{"compound": "Ca2 Cd3 Cu2", "space_group": "C2/m, no. 12", "method": "DFT (PBEsol)", "electronic density of states near the Fermi level (within about 0.2 eV) [states/eV per atom]": 0.454}